{"formula": "Rb2SrThS4", "sg": "P2/m", "case": "Li on Sr's site", "xc": "hybrid DFT (HSE06)", "transition level (3+/+) above Ev [eV]": 0.44, "transition level (3+/+) below Ec [eV]": 2.76, "transition level (+/-) above Ev [eV]": 1.08, "transition level (+/-) below Ec [eV]": 2.12}
{"formula": "SrPtZn", "sg": "Pnma", "case": "(001) surface, ending in Sr over Pt", "xc": "DFT (r2SCAN)", "mean of the two principal surface stresses (tension positive) [N/m]": 0.9}
{"formula": "magnesium manganese selenide (MgMnSe₂)", "sg": "P4̄m2, #115", "case": "(001) facet, terminated by a half-occupied layer of Mg, with Se beneath", "xc": "r²SCAN+rVV10", "shift of the outer Mg atoms toward the vacuum, relative to the slab midplane [Å]": -2.23}
{"formula": "Al0.5Rh1.5O3", "sg": "R-3c", "case": "random alloy", "xc": "hybrid DFT (HSE06)", "calculated E_gap [eV]": 2.90}
{"formula": "barium indium oxide (Ba₈In₈O₁₉)", "sg": "Cm, #8", "xc": "DFT (r2SCAN)", "energy above the convex hull [meV atom⁻¹]": 15, "atomization energy per atom [eV atom⁻¹]": 4.84, "D_calc [g/cm^3]": 6.34}
{"formula": "CdZnTe2", "sg": "P3m1", "case": "Al on Zn's site", "xc": "hybrid DFT (HSE06)", "donor level (+/0) above Ev [eV]": 1.67, "donor level (+/0) below Ec [eV]": 0.02}
{"formula": "LaIrO3", "sg": "Pnma", "case": "(001) surface, ending in 2 O over O, from the bulk band edges", "xc": "DFT (r2SCAN)", "electron affinity [eV]": 3.33}
{"formula": "BaVOF₄(110) slab", "sg": "Fdd2, #43", "case": "OF-terminated, with F beneath", "xc": "r²SCAN+U", "ESS − EV (filled surface states) [eV]": 0.66, "mean of the two principal surface stresses (tension positive) [N/m]": 0.7}
{"formula": "manganese indium zirconium sulfide (MnIn₂Zr₂S₆)", "sg": "C2/m, #12", "case": "(101̄) facet, terminated by 3 S, with MnIn₂Zr₂ beneath, from the bulk band edges", "xc": "DFT (r2SCAN)", "electron affinity [eV]": 3.90}
{"formula": "Sm", "sg": "Fm-3m", "case": "(111) surface, ending in Sm over Sm", "xc": "DFT (r2SCAN)", "shift of the outer Sm atoms toward the vacuum, relative to the slab midplane [Å]": -0.06}
{"formula": "Ir3Ge7", "sg": "Im-3m", "case": "dilute S solute", "xc": "DFT (r2SCAN)", "remark": "it replaces Ge", "ΔH_sol at saturation [eV]": 1.84, "volume difference relative to the pure host [Å³ per solute atom]": 3.3}
{"formula": "Nb4CuSi", "sg": "P4/mcc", "case": "dilute B solute on Si's site", "xc": "DFT (r2SCAN)", "ΔH_sol at saturation [eV]": 0.67, "volume difference relative to the pure host [Å³ per solute atom]": -7.2}